Simulation summary

Compound & Space group & Method & Remark & Magnetization M [Bohr magnetons per atom] \\
\hline
spinel CdFe2O4 & Fd-3m & r2SCAN+D4 & in its own antiferromagnetic order & 0.00 \\
filled skutterudite CeRu4Sb12 & - & rVV10 & - & 0.00 \\
monoclinic MnO$_4$W & P2/c & PBE & in its own antiferromagnetic order & 0.00 \\
Na$_2$Ti$_2$Sb$_2$O & I4/mmm & BEEF-vdW & in its own antiferromagnetic order & 0.00 \\
MnB$_4$ (manganese tetraboride) & P2$_1$/c & revPBE & - & 0.00 \\
WCl$_4$ (tungsten tetrachloride) & C2/m & PBE+D3 & - & 0.00 \\
K$_2$FeGe$_3$Se$_8$ & P2$_1$ & LAK & - & 0.00 \\
berthierite (FeSb$_2$S$_4$) & - & PBE+D3 & - & 0.00 \\